Calculated properties

r2SCAN ΔSCF on r2SCAN+rVV10 geometries gives a C atom (in C4H11N2Sb; bonded to 3 H and N; C-N 1.45 Å) of the adsorbed product of the step O-Sb(NMe2)2* + H → O-Sb(NMe2)(NMeCH2)* + H2 (earlier: Sb(NMe2)3 binds at O-H and loses NMe2 as HNMe2) on α-cristobalite SiO<sub>2</sub>(101) with 4.9 Q³ silanols/nm² (surface concentration Γ = 0.61 nm⁻²) (remark: not checked against measurements; the product may have lower forms) an initial-state part of the C 1s shift (relative to C bonded to 3 H and N in gaseous Sb(NMe2)3) of 1.34 eV.

HSE06+D3(BJ) gives an O vacancy near the interface of amorphous Al2O3 on monolayer MoS2 (2.6 Å into the amorphous Al2O3 from interface 2, total charge +1, reaction: H in the O vacancy → the vacancy + H on a nearby anion) (remark: one path at one site in one model; not checked against measurements) a forward energy barrier of 2.00 eV, an activation energy for the reverse reaction, E<sub>a</sub>,r of 0.68 eV and a reaction energy of 1.32 eV.

a mean-field microkinetic model on optB88-vdW//rev-vdW-DF2 (worse than guessing on published processes) gives thermal ALD of TiSi2 on Si/Ti-terminated C54-TiSi2(131) (axes a < b < c) from TiF4, then Si2Cl6, then H2 (doses: 10 Pa for 2 s then 100 Pa for 10 s then 100 Pa for 10 s, with 5 s purges) (remark: this model missed its lab check; some by-products' volatility is assumed; no growth of TiSi2; that may be false, as this functional puts deposition too far uphill) a net Si deposition per ALD cycle at 100 °C of 0.00 atoms/nm², a net Ti deposition per ALD cycle at 100 °C of 0.00 atoms/nm², a net Si deposition per ALD cycle at 200 °C of 0.00 atoms/nm², a net Ti deposition per ALD cycle at 200 °C of 0.00 atoms/nm², a net Si deposition per ALD cycle at 300 °C of 0.00 atoms/nm² and a net Ti deposition per ALD cycle at 300 °C of 0.00 atoms/nm².

transition-state theory with Eckart tunneling on ωB97M-V//ωB97X-D3(BJ) gives the gas-phase formation of Mo(OH)<sub>3</sub>Cl and HCl from Mo(OH)<sub>2</sub>Cl<sub>2</sub> and H<sub>2</sub>O by protonolysis (remark: this method missed its lab check on rates; overstated, as the saddle lies below the reactants) a log10 of the bimolecular rate constant in cm³/(molecule·s) at 100 °C (high-pressure limit) of -13.7, a log10 of the bimolecular rate constant in cm³/(molecule·s) at 200 °C (high-pressure limit) of -13.4, a log10 of the bimolecular rate constant in cm³/(molecule·s) at 300 °C (high-pressure limit) of -13.4 and a log10 of the bimolecular rate constant in cm³/(molecule·s) at 400 °C (high-pressure limit) of -13.4.